First-principles data

r²SCAN+rVV10 predicts that the reaction HCl(g) → Cl(surface) + 1/2 H2(g) on reconstructed clean β-Si3N4(0001) surface after adsorption of 12.0 Cl/nm² (periodic surface cell, 1.50 nm² in area) (remark: not checked against measurements; a rebuilt layer, which a real surface needn't reach; its edge-sharing tetrahedra may be unusually reactive) has an avg. reaction energy, zero to current coverage of -0.61 eV.
rev-vdW-DF2//r²SCAN+rVV10 predicts that the reaction HI(g) → I(surface) + 1/2 H2(g) on 4H-SiC(11-20) with 3.7 I per nm² adsorbed onto the initially bare surface (periodic surface cell, 1.07 nm² in area) (remark: r2SCAN+rVV10 missed its lab check on metals) has an avg. reaction energy, zero to current coverage of -1.48 eV.
RPBE//r²SCAN+rVV10 predicts that the reaction H(surface) + 1/2 Br2(g) → Br(surface) + 1/2 H2(g) on H-terminated Ge(111) (one H per top Ge atom) with 4.8 H per nm² replaced by Br (periodic surface cell, 1.25 nm² in area) (remark: r2SCAN+rVV10 missed its lab check on metals) has an avg. reaction energy, zero to current coverage of -1.07 eV.
RPA@PBEsol//r²SCAN+rVV10 gives the reaction HF(g) → HF(surface, split or whole) on NH2/NH3-terminated GaN(0001) (3:1, one ligand on every top Ga) after HF adsorption at 5.7 nm⁻² (periodic surface cell, 1.05 nm² in area) (remark: not checked against measurements; the polar slab has an unscreened field) an avg. reaction energy, zero to current coverage of -1.27 eV.